DFT results

[SevenNet-0 (machine-learned potential)] monoclinic Sc2Zr2N3 (space group C2/m) (remark: without LO-TO splitting): ω_max(Γ) = 538 1/cm
[PBEsol] Sc6Zn5Sn (space group Cmmm) (remark: without LO-TO splitting): ω_max(Γ) = 254 1/cm
[MACE-MPA-0 (machine-learned potential)] Mo2Ni (space group I4/mcm) (remark: without LO-TO splitting): ω_max(Γ) = 270 1/cm
[PBEsol] rhombohedral LaYPS (space group R3m) (remark: without LO-TO splitting): ω_max(Γ) = 303 1/cm
[PBEsol] Ti4W (space group P21/m) (remark: without LO-TO splitting): ω_max(Γ) = 269 1/cm
[MACE-MPA-0 (machine-learned potential)] monoclinic CuBiO3 (space group P21/c) (remark: without LO-TO splitting): ω_max(Γ) = 561 1/cm
[PBEsol] V3C2 (space group R-3c) (remark: without LO-TO splitting): ω_max(Γ) = 730 1/cm
[SevenNet-l3i5 (machine-learned potential)] Rh5Ni (space group P4/mmm) (remark: without LO-TO splitting): ω_max(Γ) = 294 1/cm
[PBEsol] tetragonal Rb3AuI2 (space group I4/mmm) (remark: without LO-TO splitting): ω_max(Γ) = 84 1/cm
[PBEsol] monoclinic Ca2RuRhO6 (space group C2/m) (remark: without LO-TO splitting): ω_max(Γ) = 667 1/cm
[PET-MAD-S 1.6 (machine-learned potential)] tetragonal Sc5CuZn4 (space group P4/mmm) (remark: without LO-TO splitting): ω_max(Γ) = 226 1/cm
[MACE-MPA-0 (machine-learned potential)] orthorhombic VPd11 (space group Cmmm) (remark: without LO-TO splitting): ω_max(Γ) = 203 1/cm
[PBEsol] tetragonal HgZn2Te3 (space group I-4m2) (remark: without LO-TO splitting): ω_max(Γ) = 185 1/cm
[PBEsol] Ta6WC7 (space group C2/m) (remark: without LO-TO splitting): ω_max(Γ) = 664 1/cm
[PET-MAD-S 1.6 (machine-learned potential)] rhombohedral Ca2Mg4Zn (space group R-3m) (remark: without LO-TO splitting): ω_max(Γ) = 254 1/cm
[PET-OMAD-S (machine-learned potential)] monoclinic PtAu3In2 (space group C2/m) (remark: doubtful: it relaxed to a cell whose proportions differ from the given one's by over 8%; without LO-TO splitting): ω_max(Γ) = 183 1/cm